[r2SCAN shifted to the HSE06 gap] Ag3NbO4 (space group C2/c): index of refraction at 589 nm approximately perpendicular to the bc-plane = 2.32, nb(589 nm) = 2.37, 589 nm refractive index for polarization 6° off the c-axis = 2.46
[r2SCAN+U shifted to the HSE06 gap] Nb1 O6 Ra2 V1 (space group I4/mmm): index of refraction at 589 nm for light polarized perpendicular to the c-axis = 2.35, nc(589 nm) = 2.32
[r2SCAN+rVV10 shifted to the HSE06 gap] Ba2ZnSbAs (space group P21/m): refractive index n at 48° from [100] (λ = 589 nm) = 3.44, 589 nm refractive index for polarization 31° off the c-axis = 3.58, nb(589 nm) = 4.04
[r2SCAN shifted to the HSE06 gap] Fr2Pb2Ge2O7 (space group P-3m1): index of refraction at 589 nm for light polarized perpendicular to the c-axis = 1.95, nc(589 nm) = 1.90
[r2SCAN+U shifted to the HSE06 gap] Gd1 O6 Sr2 W1 (space group C2/m): refractive index n at 9° from [100] (λ = 589 nm) = 2.19, index of refraction at 17° to the b-axis for a wavelength of 589 nm = 2.24, 589 nm refractive index for polarization 32° off the c-axis = 2.27
[r2SCAN+rVV10 shifted to the HSE06 gap] CH3EuO7S (space group P41): index of refraction at 589 nm for light polarized perpendicular to the c-axis = 1.88, nc(589 nm) = 1.82
[r2SCAN+rVV10 shifted to the HSE06 gap] Cs2NaTlBi2 (space group Ibam): index of refraction along a at a wavelength of 589 nm = 3.10, nb(589 nm) = 3.12, nc(589 nm) = 2.54
[r2SCAN+rVV10 shifted to the HSE06 gap] C17H20N2O (space group P1): refractive index n at 48° from [100] (λ = 589 nm) = 1.67, 589 nm refractive index for polarization 29° off the c-axis = 1.79, index of refraction at 43° to the b-axis for a wavelength of 589 nm = 1.90
[r2SCAN+rVV10 shifted to the HSE06 gap] Rb2NaUTe4 (space group P2/m): nb(589 nm) = 2.22, refractive index n at 42° from [100] (λ = 589 nm) = 2.40, 589 nm refractive index for polarization 25° off the c-axis = 2.81
[r2SCAN shifted to the HSE06 gap] Li1 O2 Tm1 (space group Pnma): index of refraction along a at a wavelength of 589 nm = 1.84, nb(589 nm) = 1.88, nc(589 nm) = 1.81
[r2SCAN shifted to the HSE06 gap] hexagonal GdCl3: index of refraction at 589 nm for light polarized perpendicular to the c-axis = 1.88, nc(589 nm) = 1.93
[r2SCAN+rVV10 shifted to the HSE06 gap] Cl2 I1 Ir1 (space group P-1): 589 nm refractive index for polarization 20° off the c-axis = 2.32, refractive index n at 33° from [100] (λ = 589 nm) = 2.57, index of refraction at 41° to the b-axis for a wavelength of 589 nm = 2.72
[r2SCAN+U shifted to the HSE06 gap] FrK2CrO4 (space group I-42m): index of refraction at 589 nm for light polarized perpendicular to the c-axis = 1.79, nc(589 nm) = 1.77
[r2SCAN+U shifted to the HSE06 gap] Ca1 Co1 La1 Nb1 O6 (space group Pc): 589 nm refractive index for polarization 20° off the c-axis = 2.20, refractive index n at 15° from [100] (λ = 589 nm) = 2.22, nb(589 nm) = 2.23
[r2SCAN+rVV10 shifted to the HSE06 gap] Ba4P2O (space group I4mm): index of refraction at 589 nm for light polarized perpendicular to the c-axis = 3.01, nc(589 nm) = 3.19
[r2SCAN shifted to the HSE06 gap + SOC] Bi1 Cl6 Rb1 Sr1 (space group P-31c): index of refraction at 589 nm for light polarized perpendicular to the c-axis = 1.84, nc(589 nm) = 1.81
[r2SCAN+rVV10 shifted to the HSE06 gap] SrUO2(TeO3)2 (space group C2/m): refractive index n at 52° from [100] (λ = 589 nm) = 1.90, nb(589 nm) = 1.99, 589 nm refractive index for polarization 31° off the c-axis = 2.08
[r2SCAN+rVV10 shifted to the HSE06 gap] La1 Rb1 Se2 (space group P63/mmc): index of refraction at 589 nm for light polarized perpendicular to the c-axis = 2.41, nc(589 nm) = 2.26
[r2SCAN shifted to the HSE06 gap] AcAsO3 (space group P21/m): 589 nm refractive index for polarization 10° off the c-axis = 2.03, nb(589 nm) = 2.08, refractive index n at 26° from [100] (λ = 589 nm) = 2.09
[r2SCAN shifted to the HSE06 gap] Mg2 S4 Se1 Zn3 (space group I-4m2): index of refraction at 589 nm for light polarized perpendicular to the c-axis = 2.26, nc(589 nm) = 2.25
[r2SCAN shifted to the HSE06 gap] Ag1 Cs1 O8 Se2 (space group C2/m): 589 nm refractive index for polarization 22° off the c-axis = 1.75, nb(589 nm) = 2.49, refractive index n at 47° from [100] (λ = 589 nm) = 2.56
[r2SCAN shifted to the HSE06 gap] Cu1 Hf1 Rb1 S1 Se2 (space group Cmcm): index of refraction along a at a wavelength of 589 nm = 3.07, nb(589 nm) = 2.65, nc(589 nm) = 3.16
[r2SCAN+rVV10 shifted to the HSE06 gap] As1 Ca6 Sb3 (space group P21/c): 589 nm refractive index for polarization 19° off the c-axis = 3.77, refractive index n at 16° from [100] (λ = 589 nm) = 4.01, nb(589 nm) = 4.13
[r2SCAN+rVV10 shifted to the HSE06 gap] Ag2 S2 Se1 Te1 (space group Cc): n(589 nm) nearly ⊥ ab = 3.61, refractive index n at 3° from [100] (λ = 589 nm) = 3.99, nb(589 nm) = 4.11
[r2SCAN+rVV10 shifted to the HSE06 gap] Cs3 In1 Sb2 (space group Ibam): index of refraction along a at a wavelength of 589 nm = 3.02, nb(589 nm) = 2.87, nc(589 nm) = 3.50
[r2SCAN shifted to the HSE06 gap + SOC] Bi2 O9 S2 (space group P-1): 589 nm refractive index for polarization 38° off the c-axis = 1.90, refractive index n at 26° from [100] (λ = 589 nm) = 1.91, index of refraction at 48° to the b-axis for a wavelength of 589 nm = 1.93
[r2SCAN shifted to the HSE06 gap] Au2 La1 O4 (space group I41/a): index of refraction at 589 nm for light polarized perpendicular to the c-axis = 2.49, nc(589 nm) = 2.93
[r2SCAN shifted to the HSE06 gap] As2 Ba3 O6 (space group P-1): 589 nm refractive index for polarization 30° off the c-axis = 1.90, index of refraction at 15° to the b-axis for a wavelength of 589 nm = 1.93, index of refraction at 589 nm approximately perpendicular to the bc-plane = 1.94
[r2SCAN+rVV10 shifted to the HSE06 gap] Zr(NH3)F4 (space group P-1): index of refraction at 7° to the b-axis for a wavelength of 589 nm = 1.57, refractive index n at 19° from [100] (λ = 589 nm) = 1.60, n(589 nm) nearly ⊥ ab = 1.62
[r2SCAN shifted to the HSE06 gap] Cd2 Mg1 O3 (space group P-3m1): index of refraction at 589 nm for light polarized perpendicular to the c-axis = 2.16, nc(589 nm) = 2.23
[r2SCAN shifted to the HSE06 gap] O8 Rb4 Tl1 Y3 (space group R-3m): index of refraction at 589 nm for light polarized perpendicular to the c-axis = 2.00, nc(589 nm) = 1.89
[r2SCAN shifted to the HSE06 gap] KFePd3O8 (space group Cm): 589 nm refractive index for polarization 23° off the c-axis = 3.27, index of refraction at 11° to the b-axis for a wavelength of 589 nm = 3.42, refractive index n at 64° from [100] (λ = 589 nm) = 3.67